transition-state theory on ωB97M-V//r2SCAN+rVV10 run on amorphous HfO2 surface bearing 6.7 OH groups per nm², reaction Hf(NMe2)4 → HfC8H24N4(H)* (in which the surface's O-H bond parts, with what it took from the surface in brackets; Hf(NMe2)4 = tetrakis(dimethylamido)hafnium) at a full inhibitor layer of butyltrihydroxysilane (bound by Si(nBu)(OH)3 + OH* → SiC4H11O3* + H2O; 4.2 per nm²), less one molecule per cell,, A = 1.19 nm², P = 10 Pa (remark: not checked against measurements; from a constrained structure, not a true saddle; one patch of a glass that a learned potential made; the reference layer relaxed to a lower form; with estimated vibrations) finished: log10 of the rate constant of the reaction from the adsorbed state in s⁻¹ (250 °C) = 8.7